DFT results

compound; space group; functional; result
niobium iron nitride Nb4Fe2N; No. 227; r²SCAN; "mean atoms-in-molecules (AIM) charge on Nb 0.78 e; mean atoms-in-molecules (AIM) charge on Fe -0.67 e; mean atoms-in-molecules (AIM) charge on N -1.79 e"
strontium magnesium rhenium nitride Sr3MgRe2N6; No. 164; r²SCAN; "mean atoms-in-molecules (AIM) charge on Sr 1.55 e; mean atoms-in-molecules (AIM) charge on Mg 1.74 e; mean atoms-in-molecules (AIM) charge on Re 1.31 e; mean atoms-in-molecules (AIM) charge on N -1.50 e"
Ba6IrPt; R-3; r²SCAN; "mean atoms-in-molecules (AIM) charge on Ba 0.72 e; mean atoms-in-molecules (AIM) charge on Ir -2.30 e; mean atoms-in-molecules (AIM) charge on Pt -2.00 e"
cesium rubidium iodide CsRb2I3; No. 164; r2SCAN+rVV10; "mean atoms-in-molecules (AIM) charge on Cs 0.81 e; mean atoms-in-molecules (AIM) charge on Rb 0.83 e; mean atoms-in-molecules (AIM) charge on I -0.82 e"
Fr2Pd3Po4; No. 69; r2SCAN+rVV10; "mean atoms-in-molecules (AIM) charge on Fr 0.75 e; mean atoms-in-molecules (AIM) charge on Pd -0.29 e; mean atoms-in-molecules (AIM) charge on Po -0.16 e"
MgInSn; P2/m; r²SCAN; "mean atoms-in-molecules (AIM) charge on Mg 1.44 e; mean atoms-in-molecules (AIM) charge on In -0.55 e; mean atoms-in-molecules (AIM) charge on Sn -0.89 e"
Ta3Nb4Ru; P4/mmm; r²SCAN; "mean atoms-in-molecules (AIM) charge on Ta -0.06 e; mean atoms-in-molecules (AIM) charge on Nb 0.35 e; mean atoms-in-molecules (AIM) charge on Ru -1.21 e"
HgGa2Te3Se; No. 1; r2SCAN+rVV10; "mean atoms-in-molecules (AIM) charge on Hg 0.21 e; mean atoms-in-molecules (AIM) charge on Ga 0.78 e; mean atoms-in-molecules (AIM) charge on Te -0.37 e; mean atoms-in-molecules (AIM) charge on Se -0.66 e"
Y6C3Te2; No. 12; r²SCAN; "mean atoms-in-molecules (AIM) charge on Y 1.69 e; mean atoms-in-molecules (AIM) charge on C -2.40 e; mean atoms-in-molecules (AIM) charge on Te -1.46 e"
C22H32Cl2Cu2N6O10; P-1; r2SCAN+rVV10; "mean atoms-in-molecules (AIM) charge on N -1.17 e; mean atoms-in-molecules (AIM) charge on H 0.13 e; mean atoms-in-molecules (AIM) charge on Cu 1.07 e; mean atoms-in-molecules (AIM) charge on C 0.23 e; mean atoms-in-molecules (AIM) charge on O -1.08 e; mean atoms-in-molecules (AIM) charge on Cl 3.29 e"
titanium tantalum indium carbide TiTa3In2C2; No. 156; r²SCAN; "mean atoms-in-molecules (AIM) charge on Ti 1.48 e; mean atoms-in-molecules (AIM) charge on Ta 1.24 e; mean atoms-in-molecules (AIM) charge on In -0.56 e; mean atoms-in-molecules (AIM) charge on C -2.04 e"
Cu-In compound CuIn5; No. 140; r²SCAN; "mean atoms-in-molecules (AIM) charge on Cu -0.32 e; mean atoms-in-molecules (AIM) charge on In 0.06 e"
mercury zinc selenide Hg2ZnSe3; No. 9; r2SCAN+rVV10; "mean atoms-in-molecules (AIM) charge on Hg 0.43 e; mean atoms-in-molecules (AIM) charge on Zn 0.82 e; mean atoms-in-molecules (AIM) charge on Se -0.56 e"
full-Heusler Fe2TiGe; -; r²SCAN; "mean atoms-in-molecules (AIM) charge on Fe -0.47 e; mean atoms-in-molecules (AIM) charge on Ti 1.32 e; mean atoms-in-molecules (AIM) charge on Ge -0.37 e"
vanadium nickel silicide V2Ni3Si; No. 166; r²SCAN; "mean atoms-in-molecules (AIM) charge on V 1.03 e; mean atoms-in-molecules (AIM) charge on Ni -0.70 e; mean atoms-in-molecules (AIM) charge on Si 0.02 e"
Ta-Fe-Rh compound Ta4FeRh; No. 124; r²SCAN; "mean atoms-in-molecules (AIM) charge on Ta 0.69 e; mean atoms-in-molecules (AIM) charge on Fe -1.28 e; mean atoms-in-molecules (AIM) charge on Rh -1.50 e"
ScMgCu10; Pmmm; r²SCAN; "mean atoms-in-molecules (AIM) charge on Sc 1.66 e; mean atoms-in-molecules (AIM) charge on Mg 1.59 e; mean atoms-in-molecules (AIM) charge on Cu -0.33 e"
Mg-Ag-Zn compound Mg4AgZn2; No. 166; r²SCAN; "mean atoms-in-molecules (AIM) charge on Mg 1.46 e; mean atoms-in-molecules (AIM) charge on Ag -1.69 e; mean atoms-in-molecules (AIM) charge on Zn -2.08 e"
rubidium bismuth cadmium telluride RbBiCdTe3; No. 11; r2SCAN+rVV10; "mean atoms-in-molecules (AIM) charge on Rb 0.80 e; mean atoms-in-molecules (AIM) charge on Bi 0.85 e; mean atoms-in-molecules (AIM) charge on Cd 0.53 e; mean atoms-in-molecules (AIM) charge on Te -0.73 e"
Mg2CoRuGe2; Ibam; r²SCAN; "mean atoms-in-molecules (AIM) charge on Mg 1.59 e; mean atoms-in-molecules (AIM) charge on Co -0.45 e; mean atoms-in-molecules (AIM) charge on Ru -0.97 e; mean atoms-in-molecules (AIM) charge on Ge -0.88 e"
Sc-Pd-Pt compound Sc3Pd2Pt; No. 164; r²SCAN; "mean atoms-in-molecules (AIM) charge on Sc 1.63 e; mean atoms-in-molecules (AIM) charge on Pd -1.44 e; mean atoms-in-molecules (AIM) charge on Pt -2.00 e"
copper niobium telluride CuNbTe2; No. 11; r²SCAN; "mean atoms-in-molecules (AIM) charge on Cu 0.14 e; mean atoms-in-molecules (AIM) charge on Nb 1.05 e; mean atoms-in-molecules (AIM) charge on Te -0.59 e"
Y4C2F; No. 74; r²SCAN; "mean atoms-in-molecules (AIM) charge on C -2.38 e; mean atoms-in-molecules (AIM) charge on F -0.94 e"
Ho-Cu-In compound Ho2Cu2In; No. 127; r²SCAN; "mean atoms-in-molecules (AIM) charge on Ho 1.47 e; mean atoms-in-molecules (AIM) charge on Cu -1.10 e; mean atoms-in-molecules (AIM) charge on In -0.75 e"
MnTeCl6; C2/m; r2SCAN+U+rVV10; "mean atoms-in-molecules (AIM) charge on Mn 1.44 e; mean atoms-in-molecules (AIM) charge on Te 1.81 e; mean atoms-in-molecules (AIM) charge on Cl -0.54 e"
Y-Ni-Sn compound Y3NiSn3; No. 12; r²SCAN; "mean atoms-in-molecules (AIM) charge on Y 1.57 e; mean atoms-in-molecules (AIM) charge on Ni -0.84 e; mean atoms-in-molecules (AIM) charge on Sn -1.29 e"
Au-In-Bi compound Au7In2Bi; No. 65; r²SCAN; "mean atoms-in-molecules (AIM) charge on Au -0.33 e; mean atoms-in-molecules (AIM) charge on In 0.79 e; mean atoms-in-molecules (AIM) charge on Bi 0.71 e"
Mg-Au-Al compound MgAu4Al2; No. 194; r²SCAN; "mean atoms-in-molecules (AIM) charge on Mg 1.64 e; mean atoms-in-molecules (AIM) charge on Au -1.35 e; mean atoms-in-molecules (AIM) charge on Al 1.88 e"
gold indium telluride AuIn2Te; No. 31; r2SCAN+rVV10; "mean atoms-in-molecules (AIM) charge on Au -0.77 e; mean atoms-in-molecules (AIM) charge on In 0.66 e; mean atoms-in-molecules (AIM) charge on Te -0.54 e"
K4Br3Cl; Cmmm; r2SCAN+rVV10; "mean atoms-in-molecules (AIM) charge on K 0.84 e; mean atoms-in-molecules (AIM) charge on Br -0.83 e; mean atoms-in-molecules (AIM) charge on Cl -0.86 e"
lithium silver ruthenium bromide LiAgRuBr6; No. 163; r2SCAN+rVV10; "mean atoms-in-molecules (AIM) charge on Li 0.90 e; mean atoms-in-molecules (AIM) charge on Ag 0.59 e; mean atoms-in-molecules (AIM) charge on Ru 1.05 e; mean atoms-in-molecules (AIM) charge on Br -0.42 e"
magnesium iron iridium germanide Mg2FeIrGe2; No. 72; r²SCAN; "mean atoms-in-molecules (AIM) charge on Mg 1.60 e; mean atoms-in-molecules (AIM) charge on Fe 0.11 e; mean atoms-in-molecules (AIM) charge on Ir -1.33 e; mean atoms-in-molecules (AIM) charge on Ge -0.99 e"